Calculated properties

crystal, symmetry, system, functional, remark, result
Ti₄FePd₃, #123, "(110) surface plane, t_film = 10.0 Å", DFT (LDA), doubtful: it includes the strain energy of another functional's geometry, surface formation energy 2.33 J/m²
Cu₃AsS₄, #121, "Sn atom occupying an As lattice site (SnAs), site fraction 1/4", DFT (r2SCAN), -, density of electronic states g(E) within roughly 0.4 eV on either side of the Fermi level 0.315 states/eV per atom
BaIn, #63, "(001) surface plane, t_film = 11.0 Å", hybrid DFT (HSE06), -, WF 2.51 eV
HfTiMnRh, #99, "neutral antisite Hf on the Ti sublattice (HfTi), 32 atoms/cell", DFT (PBEsol), -, density of electronic states g(E) within roughly 0.4 eV on either side of the Fermi level 0.435 states/eV per atom
SrCaZnPAs, #36, "neutral antisite Zn on the P sublattice (ZnP), 30 atoms/cell", hybrid DFT (HSE06), -, theoretical max. energy gap near EF 0.448 eV; theoretical gap between the highest occupied and lowest unoccupied levels 0.135 eV; net spin magnetization integrated over the cell 1 μ_B
CaMg₂Zn₉, #12, "(100) surface plane, t_film = 4.2 Å", DFT (r2SCAN), -, surface formation energy 1.04 J/m²
CoSn₄, #125, "(100) surface plane, t_film = 6.2 Å", DFT (LDA), -, net magnetic moment μ 0.08 μB/atom
W₃MoSSe₇, #6, "neutral Se-site vacancy (VSe) (site 3 of 7), 24 atoms/cell", hybrid DFT (HSE06), -, theoretical max. energy gap near EF 1.070 eV; theoretical gap between the highest occupied and lowest unoccupied levels 1.070 eV
MgY₂, #123, "(110) surface plane, t_film = 5.2 Å", PET-MAD-S 1.6 (machine-learned potential), -, surface formation energy 0.93 J/m²
InGa₅Se₂S₄, #8, "free-standing 2D crystal, 2-layer slab", HSE06+D3, -, cleaving energy 0.21 J/m²
cubic antiperovskite Ca₃SnO, -, "Ge atom occupying a Sn lattice site (GeSn), site fraction 1/8", hybrid DFT (HSE06), -, theoretical max. energy gap near EF 0.416 eV; theoretical gap between the highest occupied and lowest unoccupied levels 0.416 eV
Nb5Ir7, Pmm2, "Ag substituting for Ir (site 5 of 5), 1 in 14", GAM, -, density of electronic states g(E) within roughly 0.4 eV on either side of the Fermi level 0.851 states/eV per atom
MgBeSe₂, #122, "(110) surface plane, t_film = 6.0 Å", hybrid DFT (HSE06), -, IP 6.51 eV
Sr2Zr3O8, C2/m, "Sc substituting for Zr (site 2 of 2), 1 in 6", DFT (PBEsol), -, ΔE_sub 2.65 eV
TiNb₅, #65, "(100) surface plane, t_film = 9.2 Å", hybrid DFT (HSE06), -, theoretical band gap Eg 0.00 eV
β-SrCN2, R-3m, "(11-20) surface, 3.9 Å film", hybrid DFT (HSE06), -, theoretical band gap Eg 4.03 eV